Compound & System & Method & Remark & Result \\
\hline
am-InGaZnO$_{4}$ with a surface OH concentration of 6.9 per nm² & surface Ga atom (bonded to 4 O, and to O of the adsorbate; 1.1 Å below the adsorbate-free surface's top heavy atom) beside the adsorbed product of the step O-TiCl3* + H2O → O-TiCl2(OH)* + HCl (earlier: TiCl4 binds at O-H and loses Cl as HCl), adsorbed at an areal density of 0.86/nm² & r2SCAN ΔSCF on r2SCAN+rVV10 geometries & its lab check passed, but had no case like this; one small patch, and a learned potential made the glass; the surface is metastable, as it has a lower form; the product may have lower forms & Ga 2p3/2 BE shift from the substrate signal 0.40 eV; Ga 2p3/2 XPS shift due to initial-state effects, measured from the substrate's own peak -0.06 eV; ΔBE_final(Ga 2p3/2) vs. substrate peak 0.46 eV \\
a-Si$_{2}$N$_{2}$O carrying 1.7 NH$_{2}$, 3.4 OH and 3.4 NH groups per square nanometre & Ga atom (bonded to 3 C, and to O of the surface) of intact adsorbed GaMe3, adsorbed at an areal density of 0.85/nm² & PBEsol ΔSCF on r2SCAN+rVV10 geometries & not checked against measurements; one small patch, and a learned potential made the glass; the surface is metastable, as it has a lower form & XPS shift ΔE$_{B}$ of Ga 2p3/2 relative to Ga with 3 C neighbours in trimethylgallium vapour -1.92 eV \\
pristine GaAs(110) & surface Ga atom (bonded to 3 As, and to O of the adsorbate; 0.4 Å below the adsorbate-free surface's top heavy atom) beside intact adsorbed RuO4, adsorbed at an areal density of 0.74/nm² & HSE06 ΔSCF on r2SCAN+rVV10 geometries & its lab check passed, but had no case like this; partly dissociated, with a bond stretched by over 18%; a bond of the surface opens & Ga 2p3/2 BE shift from the substrate signal -0.41 eV \\
hydroxylated β-Ga$_{2}$O$_{3}$(010) surface with 5.8 terminal and 5.8 bridging OH groups per nm² & surface Ga atom (bonded to 4 O, and to N of the adsorbate; 1.9 Å below the adsorbate-free surface's top heavy atom) beside the adsorbed product of the step O-Sn(NMe2)3* + H2O → O-Sn(NMe2)2(OH)* + HNMe2 (earlier: Sn(NMe2)4 binds at O-H and loses NMe2 as HNMe2), adsorbed at an areal density of 0.73/nm² & r2SCAN ΔSCF on r2SCAN+rVV10 geometries & its lab check passed, but had no case like this; the product may have lower forms & Ga 2p3/2 BE shift from the substrate signal 0.05 eV; Ga 2p3/2 XPS shift due to initial-state effects, measured from the substrate's own peak 0.20 eV; ΔBE_final(Ga 2p3/2) vs. substrate peak -0.15 eV \\
α-cristobalite SiO2(101) with 4.9 single silanols per nm² & Ga atom (in C4H10GaO3; bonded to O and C, and to 2 O of the surface) of the adsorbed product of the step O-GaEt2* + O3 → O-GaEt(OOOEt)* (earlier: GaEt3 binds at O-H and loses Et as C2H6), coverage 0.61 per nm² & HSE06 ΔSCF on r2SCAN+rVV10 geometries & not checked against measurements; the product may have lower forms & Ga 2p3/2 CLS relative to gas-phase GaEt3 reference (Ga bonded to 3 C) 0.70 eV \\
pristine TiN(100) & Ga atom (in C2H6Ga; bonded to 2 C, and to N and Ti of the surface) of the adsorbed product of the step GaMe3 → GaMe2* + Me*, adsorbed at an areal density of 0.86/nm² & RPBE ΔSCF on r2SCAN+rVV10 geometries & not checked against measurements; the program warned about the relaxation's electronic state; the product may have lower forms & work-function-corrected Ga 2p3/2 core-level shift relative to Ga bonded to 3 C in gaseous GaMe3 (adsorbate-free surface Φ added) -4.18 eV \\
pristine GaN(10$\bar{1}$0) & surface Ga atom (bonded to 3 N, and to O of the adsorbate; level with the adsorbate-free surface's top heavy atom) beside intact adsorbed N2O, adsorbed at an areal density of 1.01/nm² & PBEsol ΔSCF on r2SCAN+rVV10 geometries & its lab check passed, but had no case like this & Ga 2p3/2 BE shift from the substrate signal 0.39 eV \\
hydroxylated (0001) surface of α-Al$_{2}$O$_{3}$ with a bridging OH density of 15.3 nm⁻² & Ga atom (in CH3Ga; bonded to C, and to 3 O of the surface) of the adsorbed product of the step O-H* + O-GaMe2* → (O)2GaMe* + CH4 (earlier: GaMe3 binds at O-H and loses Me as CH4), adsorbed at an areal density of 0.73/nm² & HSE06 ΔSCF on r2SCAN+rVV10 geometries & not checked against measurements; the product may have lower forms & XPS shift ΔE$_{B}$ of Ga 2p3/2 relative to Ga with 3 C neighbours in trimethylgallium vapour -1.91 eV \\